DFT results

Calculations on Rh(Al) Σ11 (113)/[1-10] symmetric tilt grain boundary, fcc Rh host with Al at the boundary (one solute per 0.84 nm² of boundary area) with PBEsol (remark: the same calculation in r2SCAN missed its lab check) yield a segregation energy from a substitutional site in bulk Rh (negative if bound) (most stable site) of -0.13 eV. Calculations on F-segregated Rh(111)/TiN(001) coincidence interface (area per solute 1.00 nm², supercell with 16:11 surface cells, rotation angle 4.3°, in-plane strains in TiN of 2.4% and -0.8%) with r²SCAN (remark: not checked against measurements; an idealized interface, with no sites tried inside the TiN) yield a segregation energy from a substitutional site in bulk Rh (negative if bound) (most stable site) of -2.52 eV.